Calculated properties

PBEsol run on trigonal ordered AlAs0.5Sb0.5 (#156), neutral vacancy on the arsenic sublattice (V_{As}), 36-atom supercell (remark: doubtful) finished: total spin moment m_s of the cell = 0.411 μ_B, max. atomic spin moment m_s = 0.013 μ_B
revPBE run on monoclinic Ga2AlN3 (#8), magnesium-for-aluminum substitution (Mg_{Al}) (site 2 of 2), 16.7% Mg doping (remark: doubtful) finished: total spin moment m_s of the cell = 0.093 μ_B, max. atomic spin moment m_s = 0.006 μ_B